First-principles data

* Sn₂Ge₃Si₃ (Cm, monoclinic): PET-MAD-S 1.6 (machine-learned potential) isotropic shear modulus μ (Hill approximation) 37.07 GPa, VRH Young's modulus 93.02 GPa
* Pt₃Fe₃Mn₂ (Pmm2, orthorhombic): PET-OMat-S (machine-learned potential) isotropic shear modulus μ (Hill approximation) 108.5 GPa, VRH Young's modulus 285.7 GPa, polycrystalline Poisson's ratio ν (Hill average) 0.317, polycrystalline longitudinal elastic wave velocity vl 5.302 km s⁻¹, polycrystalline shear wave velocity 2.746 km s⁻¹, Debye temperature from elastic constants 394.9 K
* Cd2ZnTe3 (I-4m2): SevenNet-l3i5 (machine-learned potential) isotropic shear modulus μ (Hill approximation) 14.08 GPa, VRH Young's modulus 37.55 GPa, C11 60.64 GPa, C12 19.75 GPa, C13 32.24 GPa, C33 49.18 GPa
* ZrSiC₂ (P3m1, trigonal): PET-MAD-S 1.6 (machine-learned potential) isotropic shear modulus μ (Hill approximation) 72.20 GPa, VRH Young's modulus 188.7 GPa, C11 288.6 GPa, C12 87.33 GPa, C13 92.52 GPa, C33 347.6 GPa
* WZrSe₂S₂ (P3m1, trigonal): GFN1-xTB (tight binding) (remark: doubtful: it relaxed to a cell whose proportions differ from the given one's by over 8%) isotropic shear modulus μ (Hill approximation) 23.00 GPa, VRH Young's modulus 60.41 GPa, C11 136.3 GPa, C12 50.52 GPa, C13 18.06 GPa
* Pd₂PtCoSi₄ (Pm, monoclinic): PET-OMat-S (machine-learned potential) isotropic shear modulus μ (Hill approximation) 65.37 GPa, VRH Young's modulus 172.6 GPa
* NbTaSc₂O₈ (P2, monoclinic): SevenNet-0 (machine-learned potential) isotropic shear modulus μ (Hill approximation) 60.70 GPa, VRH Young's modulus 162.2 GPa, polycrystalline Poisson's ratio ν (Hill average) 0.336, polycrystalline longitudinal elastic wave velocity vl 6.597 km s⁻¹, polycrystalline shear wave velocity 3.277 km s⁻¹, Debye temperature from elastic constants 477.7 K
* BiAu₂S₃ (P2₁/c, monoclinic): PET-OMat-S (machine-learned potential) isotropic shear modulus μ (Hill approximation) 12.10 GPa, VRH Young's modulus 32.01 GPa, polycrystalline Poisson's ratio ν (Hill average) 0.323, polycrystalline longitudinal elastic wave velocity vl 2.453 km s⁻¹, polycrystalline shear wave velocity 1.255 km s⁻¹, Debye temperature from elastic constants 142.8 K
* GaTlSeTe (P3m1, trigonal): PET-OMAD-S+D3(BJ) (machine-learned potential) isotropic shear modulus μ (Hill approximation) 15.75 GPa, VRH Young's modulus 40.80 GPa, C11 56.62 GPa, C12 26.72 GPa, C13 19.44 GPa, C33 54.59 GPa
* MoHf₃Si₄ (Pm, monoclinic): MACE-MPA-0 (machine-learned potential) isotropic shear modulus μ (Hill approximation) 87.96 GPa, VRH Young's modulus 223.3 GPa
* manganese (Im3̄m, cubic): MACE-MPA-0 (machine-learned potential) (remark: not the ground state) isotropic shear modulus μ (Hill approximation) 77.23 GPa, VRH Young's modulus 189.3 GPa, C11 161.3 GPa, C12 91.64 GPa, C44 130.5 GPa, polycrystalline Poisson's ratio ν (Hill average) 0.225 [experiment: Mn (I-43m): shear modulus = 76.5 GPa, Poisson's ratio = 0.24 (polycrystal, derived from measured elastic moduli); Mn (α, I-43m): Young's modulus = 198 GPa (298 K)]
* titanium orthosilicate (Pmc2₁, orthorhombic): GGA-PBEsol isotropic shear modulus μ (Hill approximation) 22.67 GPa, VRH Young's modulus 45.65 GPa